First-principles data

Task: estimate the MACE-MPA-0+D3(BJ) (machine-learned potential) result for a neutral gallium-site vacancy (next to 1 Ga, 2 S and 1 Se) in a sheet of Ga₄TeSeS₂ (32-atom simulation cell, with respect to the elemental phases).
Answer: formation energy 2.13 eV

Task: estimate the DFT (r2SCAN) result for V$_\text{Cu}^{×}$ in cubic Cu$_4$AuCa (F-43m) (24-atom cell).
Answer: density of states within about 0.4 eV of the Fermi level 0.357 states/eV per atom

Task: estimate the DFT-PBEsol result for V$_\text{As}^{×}$ in monoclinic Cd$_3$AsI$_3$ (Pm) (28-atom cell, from the pure elements) (remark: doubtful).
Answer: formation energy 2.02 eV

As measured, undoped CaSiN2 (orthorhombic, Pbca) has an optical gap of 4.16 eV (approximate value, diffuse reflection spectrum).
Q: What does DFT-PBEsol give for Bi$_\text{Si}$ in tetragonal CaSiN$_2$ (I-42d) (1 in 16)?
A: The calculated widest gap near the Fermi level is 1.565 eV and the calculated gap between filled and empty levels is 0.243 eV.